Simulation summary

baddeleyite (ZrO2), Ca_Zr, charge -1, spin 1/2, about C1 symmetry, nucleus: Zr with 7 O at 2.04 to 2.24 Å, 2.12 Å from the atom with the most spin / r²SCAN on HSE06 geometries (remark: this charge is never the stable one; the isotropic part lacks core polarization; in a test radical the isotropic part was over 25% off the all-electron value) / b(⁹¹Zr) (axial hf coupling, A∥ = a + 2b) 0.52 MHz